formula  system  method  remark  core-level C 1s binding energy (from the vacuum level of the adsorbate-free surface, calibrated to one measured line) [eV]
clean monoclinic ZrO<sub>2</sub>(-111) slab  C atom (bonded to 2 H and 2 C; one of 2 alike) of intact adsorbed Ru(EtCp)2, at a coverage of 0.75/nm²  PBEsol ΔSCF on r2SCAN+rVV10 geometries  its lab check passed, but had no case like this  290.46
hydroxylated monoclinic HfO2(-111), with 2.3 terminal OH and 2.3 bridging OH per nm²  C atom (bonded to 3 H and N; one of 3 alike) of intact adsorbed Hf(NEtMe)4, coverage 0.76 per nm²  r2SCAN ΔSCF on r2SCAN+rVV10 geometries  its lab check passed, but had no case like this  290.23
a-SiO<sub>2</sub> with OH coverage of 4.1 nm⁻²  C atom (bonded to H and 2 C; one of 4 alike) of intact adsorbed MgCp2, at a coverage of 0.69/nm²  r2SCAN ΔSCF on r2SCAN+rVV10 geometries  its lab check passed, but had no case like this; one small patch, and a learned potential made the glass; the surface is metastable, as it has a lower form; partly dissociated, with a bond stretched by over 18%  288.72
α-Al<sub>2</sub>O<sub>3</sub> (0001) (hydroxylated, bridging OH: 15.3 nm⁻²)  C atom (in C9H24HfN3; bonded to 2 H, N and C; one of 3 alike) of the adsorbed product of the step O-H* + Hf(NEtMe)4 → O-Hf(NEtMe)3* + HNEtMe, at a coverage of 0.73/nm²  HSE06 ΔSCF on r2SCAN+rVV10 geometries  its lab check passed, but had no case like this; the product may have lower forms  289.28